Al3PN2 [Cmc21] was studied in PET-OMAD-S (machine-learned potential), where its bulk modulus K equals 148 GPa.
a vacancy-ordered double perovskite K₂PtBr₆(111) slab (18.3-Å-thick slab) was studied in DFT (LDA) (remark: doubtful: it includes the strain energy of another functional's geometry), where its surface energy per unit area equals 0.11 J/m2.
Zn₂TeS [P4̄m2] was studied in Stillinger-Weber (force field), where its volume per atom equals 24.2 Å³ per atom.
Within PET-OMat-S (machine-learned potential), a Mn₂Al₅(100) slab [P4/mbm] (13.2-Å-thick slab) is found to have a surface energy per unit area of 1.59 J/m2.
an In₂GaN₂As(010) slab [Imm2] (3.7-Å-thick slab) was studied in DFT-PBEsol, where its WF equals 3.72 eV.
Experimentally, SnS2 (P63mc) has a = 3.65, c = 11.8 Å (berndtite-4H). Experimentally, SnS2 (P-3m1) has a density of 4.5 g/cm³ (288 to 298 K). Within PBE+D3(BJ), 4H-SnS₂ is found to have a lattice constant a of 3.666 Å, a lattice parameter c of 11.64 Å, a D_calc of 4.481 g/cm³, an average nearest-neighbor distance ⟨dNN⟩ of 2.582 Å and a mean interlayer d-spacing of 5.820 Å.
A neutral vacancy on the cadmium sublattice (V(Cd)) (site 1 of 2) in Cd₂Zn₂S₃Se [P3m1] (32-atom supercell) was studied in vdW-DF-C09 (remark: doubtful: the moment doesn't fit the electron count, so bands are partly filled on this k-mesh), where its net spin magnetization integrated over the cell equals 1.274 μB and its maximum spin magnetic moment on a single atom equals 0.293 μB.
The (100) surface of NiCuAl [I4mm] (4.4 Å film) was studied in DFT-PBEsol (remark: doubtful), where its DOS within ~0.2 eV of EF equals 0.557 states/eV per atom.